monoclinic HfO2 (P21/c), Ti on Hf's site next to interstitial Li, charge +1
functional: r²SCAN
net Bader charge of one oxygen atom located 3.6 Å from the centre of the defect: -1.36 e
net Bader charge of one hafnium atom located 3.7 Å from the centre of the defect: 2.63 e
net Bader charge of one oxygen atom located 4.2 Å from the centre of the defect: -1.35 e